Compound, Space group, System, experiment, Functional, Remark, Result
tetragonal KLiPt3Zn2Al3, "P4/nmm, tetragonal", -, -, r²SCAN+rVV10, -, magnetic moment per atom 0.00 μB per atom
Ru2TiSb, I4/mmm, (102) surface, -, DFT-r2SCAN, -, electron work function 4.10 eV
cubic TiNi2Hg3, "Fd-3m, cubic", -, -, DFT-r2SCAN, -, G-modulus 27 GPa; Young modulus 75 GPa
CdSn4Se5, P3m1, -, -, r²SCAN+rVV10, -, B0 43 GPa
vacancy-ordered double perovskite rubidium hexachlorozirconate, -, -, -, r²SCAN+rVV10, -, formation energy from the elements -2.34 eV/atom
monoclinic PbMg2O4, "P2_1/c, monoclinic", -, -, DFT-r2SCAN, -, calculated density 6.30 g cm⁻³; cohesive energy Ec 4.55 eV/atom
Sr3PtTi2O9, P-3c1, Na on Sr's site, -, "r²SCAN, against HSE06's band edges", -, "dopant acceptor level above the VBM 0.39 eV; deepest defect transition level, from the nearer of the VBM and CBM 0.39 eV"
orthorhombic Zr5TaNi6, "Amm2, orthorhombic", -, -, DFT-r2SCAN, -, B0 157 GPa
cubic Y3Ni11 (110) surface, "Fm-3m, cubic", -, -, DFT-r2SCAN, -, surface energy σ 1.74 J m-2
tetragonal PtCu2Be8Zn, "P-4m2, tetragonal", -, -, DFT-r2SCAN, -, B0 153 GPa
monoclinic GeSi7, "P2_1, monoclinic", -, -, r²SCAN+rVV10, -, volume 20.5 Å³/atom
hexagonal AcP (actinium phosphide), "P6_3/mmc, hexagonal", -, -, DFT-HSE06, -, magnetic moment per atom 0.00 μB per atom
orthorhombic KCr2Te4, "Pmmn, orthorhombic", -, -, r²SCAN+rVV10, -, B0 27 GPa
tetragonal Li3CuGa4S8, "P-4, tetragonal", -, -, DFT-r2SCAN, -, magnetic moment per atom 0.00 μB per atom
LaBiAl2O6, R3, -, -, DFT-r2SCAN, -, formation energy from the elements -2.93 eV/atom
tetragonal YZrAl, "I4/mmm, tetragonal", N at an interstitial site (N_i), -, DFT-r2SCAN, -, N binding energy (one added atom) 3.89 eV; change in cell volume induced by one extra nitrogen atom 6.6 Å^3; change in total magnetic moment of the cell on adding one N atom 0.13 Bohr magnetons
Cd5(SH)S4Br, Pmn21, -, -, HSE06+D3, -, calculated band-gap energy 2.36 eV
monoclinic Sc4Mg3Si2, "P2/m, monoclinic", -, -, DFT-r2SCAN, -, calculated density 2.68 g cm⁻³; energy above the convex hull of competing phases 128 meV per atom; cohesive energy Ec 3.76 eV/atom; DOS at the Fermi level 0.49 per eV per atom
monoclinic Bi3Mn2SbSeS7, "Cm, monoclinic", -, -, r²SCAN+rVV10, without LO-TO splitting, highest Γ-point phonon frequency 297 cm^-1
monticellite (CaMgSiO4), Pnma, (010) surface, -, DFT-r2SCAN, -, surface energy σ 1.17 J m-2
cubic CdIn2Se2S2 (311) surface, "F-43m, cubic", -, -, DFT-r2SCAN, -, surface energy σ 0.43 J m-2
Ca4Ce4Al4Ge3SiO24, R3, -, -, r²SCAN+U, -, formation energy from the elements -3.21 eV/atom
trigonal Mn6Sc2O9, "P-31m, trigonal", -, -, DFT-HSE06, -, largest local moment 4.15 Bohr magnetons; magnetic polarization J 0.00 T; energy by which FM order is favored over the best competing order -65 meV per magnetic atom
ZnCN2, I-42d, -, -, r²SCAN+rVV10, -, elongation ratio of the Wulff shape 2.48; equilibrium crystal shape (ECS) flatness 1; percentage area of the main crystallographic form in the equilibrium habit 64 %; surface energy weighted by Wulff facet area fractions 0.70 J m-2; E_f of a 5 nm nanoparticle -0.082 eV/atom; sphericity of the Wulff shape 0.81
monoclinic Cu2ZrSe3 (20-1) surface, "C2/m, monoclinic", -, -, DFT-r2SCAN, "on (20−1), nearest to Se and Zr", kinetic barrier to dissociative adsorption of H2 gas with the r2SCAN meta-GGA 1.55 eV
tetragonal Ir2Au2Be3, "I4/mmm, tetragonal", -, -, DFT-r2SCAN, -, calculated density 15.51 g cm⁻³; energy above the convex hull of competing phases 3 meV per atom; cohesive energy Ec 5.08 eV/atom; DOS at the Fermi level 0.26 per eV per atom
stannite Cu2CdSiTe4, I-42m, -, "density 5.86 g/cm³ (stannite, 300 K, X-ray)", DFT-r2SCAN, -, calculated density 5.77 g cm⁻³; energy above the convex hull of competing phases 10 meV per atom; cohesive energy Ec 3.06 eV/atom
Zr7Ni8Sn4Sb4, I-4m2, -, -, r²SCAN+rVV10, -, B0 127 GPa
orthorhombic NiAsSe (110) surface, "Pmn2_1, orthorhombic", non-spin-polarized, -, r²SCAN+rVV10, -, electron work function 5.02 eV
trigonal Zr2(CN2)N2, "P-3m1, trigonal", -, -, DFT-HSE06, -, calculated band-gap energy 3.03 eV
chalcopyrite cadmium silicon diarsenide, "I-42d, tetragonal", -, "formation enthalpy -74.5 kJ/mol, or -0.193 eV/atom", r²SCAN+rVV10, -, formation energy from the elements -0.19 eV/atom
monoclinic MgNiTi3SnO10 (011) surface, "P2/m, monoclinic", slab: large, -, the study of adsorption in HSE06+D4 (starting from r²SCAN's structures), -, E_ads(O) from HSE06+D4 3.02 eV